Computed values

Crystal, Symmetry, System, Functional, Remark, Result, experiment
tausonite (SrTiO₃), -, "Gd-on-Ti substitution, 7.14% Gd-doped", PBEsol, "doubtful: the cells may differ in a second way, such as a distortion that only some of them made, so their differences needn't come from the stated change", calculated largest Eg near the Fermi energy 2.203 eV, "undoped SrTiO3 (perovskite, Pm-3m): band gap 3.3 eV"
Y₄AgZn, "P4/mmm, tetragonal", "neutral Y vacancy (next to 4 Zn), relative to the pure elements, supercell of 24 atoms", LDA, doubtful: it includes the strain energy of another functional's geometry, formation enthalpy 2.16 eV, -